DFT results

The etch step *Ga + *AsH2 + HBr(g) → *Ga-Br + AsH3(g) (HBr turning AsH2 into AsH3, with its Br going to Ga; once the site has reacted with 2 HBr) on clean In0.5Ga0.5As(110) surface (1.46 nm² surface cell) was studied in r2SCAN+rVV10 (remark: the alloy is an ordered stand-in), where its Ga-Br distance at the transition state (a bond that the reaction forms) equals 2.55 Å, its As-H distance at the transition state (a bond that the reaction forms) equals 1.79 Å, its Br-H distance at the transition state (a bond that the reaction breaks) equals 1.72 Å, its As-Ga distance at the transition state (a bond that the reaction breaks) equals 3.19 Å and its As-In distance at the transition state (a bond that the reaction breaks) equals 2.75 Å.